Computed values

[HLE17] Mg3CdAsSe2I (P1) (remark: doubtful): reciprocal of the direction-averaged inverse hole effective mass = 1.071 m_e